We ran PBEsol+DMFT at 600 K with a fixed double counting on NiIrSi [Pnma] (double counting: fixed, bands: pbesol, kelvin: 600) and found that its minimum of the magnetic-ion character at the VBM and at the CBM (DMFT, 0 if gapless or if the gap is set by a wide band) is 0.00 %.
When Ag2ZnMnO4 [P2/m] is calculated with r2SCAN+U, the volume per atom is 12.0 A^3/atom.
When ordered K1.5Li1.5P [P3m1] is calculated with DFT (r2SCAN), the bulk modulus B0 is 16 GPa.
We ran hybrid DFT (HSE06) on spinel zinc gallate [Fd-3m] and found that its calculated Eg (direct) is 4.61 eV.
When Sr2Ni3Si2 [Pmma] is calculated with DFT (r2SCAN), the formation energy is -0.46 eV/atom.
When PdGa2 [Fm-3m] is calculated with DFT (r2SCAN), the crystallographic density Dx is 7.87 g/cm3, the energy relative to the most stable decomposition products is 20 meV atom⁻¹, the crystal binding energy relative to isolated atoms is 3.70 eV/atom and the density of states at the Fermi energy is 0.35 per eV per atom.
When Ba10Cu5O17 [Immm] (u: 8.2, double counting: following, bands: r2scan, kelvin: 600) is calculated with r2SCAN+DMFT at 600 K with U = 8.2 eV, paramagnetic, the paramagnetic DMFT band gap is 0.0 eV, the DFT+DMFT mass enhancement factor is 1.19, the γ per formula unit (DMFT) is 10.8 mJ/(mol K²), the largest long-lived local moment of the paramagnet along a single axis from dynamical mean-field theory is 0.12 Bohr magnetons and the maximum root-mean-square z component of the instantaneous local moment in DMFT is 0.941 Bohr magnetons.
When CrNiAs2 [P-3m1] is calculated with DFT (r2SCAN), the formation energy is -0.29 eV/atom.
When CoGeAs [P21/c] is calculated with PBEsol+DMFT at 600 K with a fixed double counting, paramagnetic, the paramagnetic DMFT band gap is 0.0 eV, the DFT+DMFT mass enhancement factor is 1.42, the γ per formula unit (DMFT) is 5.3 mJ/(mol K²), the equal-time local moment from DMFT is 1.375 Bohr magnetons and the long-time local moment from DMFT is 0.19 Bohr magnetons.
We ran DFT (r2SCAN) on Fe3Ir2 [I4/mmm] and found that its bulk modulus B0 is 230 GPa.
We ran diffusion Monte Carlo on cohesion (with LDA's fixed nodes, against r2SCAN) on KMgBO3 [P213] and found that its DMC correction to the cohesive energy is -0.04 eV/atom.
We ran DFT (r2SCAN) on Ba3Sc2O5Cl2 [I4/mmm] and found that its bulk modulus B0 is 73 GPa.